Calculated properties

formula, space group, case, theory, remark, electron effective mass m* [mₑ], measured
ordered AlSe₀.₅S₀.₅, R3m, P = 1.5 GPa, PBE+D3(BJ), -, 0.44, -
ordered ScIn₀.₅Ga₀.₅O₃, P3̄m1, -, DFT (PBE), -, 0.29, -
β-HgCu₂I₄, -, +2.4% isotropic strain within the (100) plane, GFN1-xTB (tight binding), -, 0.25, -
A-type Y2O3, P-3m1, -, DFT (PBEsol), -, 0.78, -
AlFeBi₂O₆, R3, +3% isotropic strain within the (0001) plane, DFT (PBEsol), not the ground state; doubtful: two programs disagree under PBEsol, 4.49, -
Sr₂CsAsCl₂, P6̄m2, -, WC, -, 0.24, -
ordered In₀.₂₅Ga₀.₇₅P, P3m1, constrained to the InGa₃As₄ lattice, r2SCAN meta-GGA, -, 0.07, -
defect chalcopyrite CdIn2Te4, I-4, +0.8% uniaxial strain along [001], DFT (PBEsol), -, 0.08, "unstrained CdIn2Te4 (I-4): electron mass = 0.15 m_e (approximate, nearly independent of composition across the CdIn2Se4-CdIn2Te4 alloys, thermoelectric power)"
PdK₂Cl₄, P4/mmm, -, DFT (PBEsol), -, 0.99, -
PtMgSr₃O₆, R3̄c, under uniaxial strain of +1.6% in the [11̄00] direction, mBJ, doubtful, 5.14, -
HfSSe, C2/m, +2.4% shear deformation between [010] and [100], PBE+D3(BJ), -, 0.42, -
ordered Mo₀.₅W₀.₅S₂, P6̄m2, +1.6% isotropic strain within the (0001) plane, GFN1-xTB (tight binding), doubtful: it relaxed to a cell whose proportions differ from the given one's by over 8%, 0.80, -
ordered In₁.₅Ga₀.₅S₃, R3, -3% isotropic strain within the (0001) plane, r2SCAN meta-GGA, -, 0.12, -
Ti₂La₃N₃O₄, I4̄m2, -, DFT (PBE), -, 0.42, -
MgHf2O5, Cmcm, -1% biaxial strain in the (010) plane, DFT (PBEsol), -, 0.50, -
ordered Si₀.₅Ge₀.₅, Cm, +1% isotropic strain within the (001) plane, r2SCAN+rVV10, -, 0.28, -
B₄P₃N, P4̄3m, -, DFT (PBEsol), -, 0.44, -
ordered Ta₁.₅Nb₀.₅O₅, Pmm2, +2% isotropic strain within the (100) plane, DFT (PBEsol), -, 0.55, -
NbScSr₂O₆, Amm2, +1.5% isotropic strain within the (010) plane, WC, -, 1.12, -
hexagonal La2O3, P-3m1, -1% uniaxial strain along [0001], DFT (PBE), doubtful, 1.48, -
SrGeO3, R32, at 5 GPa, DFT (PBE), -, 0.36, -
AgLiH₂O₂, Pma2, -, DFT (PBEsol), -, 1.08, -
ordered GaSe₀.₅S₀.₅, P6̄m2, under uniaxial strain of -2% in the [11̄00] direction, revPBE+D3(BJ), doubtful, 0.18, -
Pb3SnTi2O9, Cmmm, -, revPBE, doubtful, 1.25, -
Al2BN3, P3m1, at 8 GPa, vdW-DF-cx, doubtful, 0.56, -
CdN₂, I4/mmm, -, DFT (PBEsol), -, 2.54, -
MgCd2ZnS4, P3m1, -0.8% uniaxial strain along [11-20], mBJ, -, 0.33, -
ScAlN2, P4/mmm, -0.8% biaxial strain in the (110) plane, DFT-LDA, -, 0.17, -
ordered In₀.₂₅Ga₀.₇₅N, P3m1, -, RPBE, -, 0.11, -
NaHTeO₄, P2₁/c, -, r2SCAN meta-GGA, -, 0.56, -
senarmontite (Sb₂O₃), -, "+1% equibiaxial strain in (001), other strain components zero", r2SCAN+D4, -, 0.58, -
SnHfSr₂O₆, I4/m, -, DFT-LDA, -, 0.37, -